First-principles data

According to r2SCAN+rVV10, Ag2CdSnS4 (I-42m) (at 300 K) has a cutoff frequency for 50% of the phonon heat transport of 40 cm-1 and a cutoff frequency for 90% of the phonon heat transport of 122 cm-1.
At the r2SCAN meta-GGA level, FeGa2Se4 (#111) (at 300 K) shows a cutoff frequency for 50% of the phonon heat transport of 43 cm-1 and a cutoff frequency for 90% of the phonon heat transport of 91 cm-1.